Simulation summary

According to DFT (LDA), tetragonal TaMo2 in P4/mmm, #123 has a volume of 16 Å^3/atom. According to HSE06+D3(BJ), NbS2 in R-3m (at 1.5 GPa) has a lowest optical-branch frequency at the BZ center (negative for an imaginary mode) of 242.4 cm-1. At the SG4 level, Lu2Pd2Si in Immm (remark: doubtful) shows a D(E) averaged from about 0.2 eV below to about 0.2 eV above E_F of 0.620 states/eV per atom. At the MACE-MPA-0 (machine-learned potential) level, Ba2AlAu in P3m1 shows an elastic stiffness constant C44 of 3.41 GPa, a Voigt-Reuss-Hill Poisson ratio ν_VRH of 0.293, a longitudinal sound speed in the polycrystalline material of 1.972 km/s, a transverse elastic wave velocity in the polycrystal of 1.068 km/s and an elastic Debye temperature θ_D of 102.2 K. According to hybrid DFT (HSE06), rhombohedral Ga5P3Sb2 in R3m, #160 (+1% biaxial strain parallel to (11-20)) has a calculated E_gap of 0.2 eV. According to DFT-PBEsol, cubic Mn2FeSn in F-43m, #216 (remark: doubtful) has an elastic stiffness constant C12 of 126.2 GPa, an elastic stiffness constant C44 of 127.4 GPa, a largest local magnetic moment (spin contribution) of 2.835 μ_B, a Voigt-Reuss-Hill Poisson ratio ν_VRH of 0.273, a longitudinal sound speed in the polycrystalline material of 5.407 km/s and a transverse elastic wave velocity in the polycrystal of 3.020 km/s. At the PET-OMat-S (machine-learned potential) level, rhombohedral ScAlN2 in R3m, #160 (under an applied pressure of 4 GPa) shows a volume of 12 Å^3/atom. According to PET-MAD-S 1.6 (machine-learned potential), TiMoCu in P4/nmm has a formation energy of -0.2 eV/atom. According to MACE-MPA-0 (machine-learned potential), monoclinic Cd2Si2P3Sb in C2, #5 has a Voigt–Reuss–Hill shear modulus of 23.80 GPa, a VRH-averaged elastic modulus E of 63.80 GPa, a Voigt-Reuss-Hill Poisson ratio ν_VRH of 0.340, a longitudinal sound speed in the polycrystalline material of 4.770 km/s, a transverse elastic wave velocity in the polycrystal of 2.347 km/s and an elastic Debye temperature θ_D of 272.7 K. At the hybrid DFT (HSE06) level, orthorhombic InGaAsSb in I2_12_12_1, #24 (remark: doubtful: it includes the strain energy of another functional's geometry) shows a formation energy of -0.3 eV/atom. According to rVV10, orthorhombic ZnPb3O4 in Pmm2, #25 has a formation energy of -1.2 eV/atom. At the DFT (r2SCAN) level, orthorhombic TaNb2MoP4 in Pmm2, #25 shows a D(E) averaged from about 0.2 eV below to about 0.2 eV above E_F of 0.314 states/eV per atom.